Computed values

| formula | system | functional | ⁶⁹Ga quadrupole coupling constant [MHz] | EFG asymmetry parameter η | net unpaired spin inside the atomic Voronoi polyhedron [electrons] | site-projected net spin of s character (PAW sphere) [electrons] | net p-electron spin within the atom's projector augmented-wave sphere [electrons] | integrated d spin density inside the atomic PAW sphere [electrons] |
|---|---|---|---|---|---|---|---|---|
| wurtzite GaN | Ag at an interstitial site, charge +2, spin 1/2, about Cs symmetry, nucleus: Ga with 4 N at 1.90 to 2.01 Å and 1 Ag at 2.57 Å, 2.01 Å from the atom with the most spin, mean of 2 alike | HSE06 | -30.3 | 0.76 | -0.007 | -0.004 | -0.010 | 0.006 |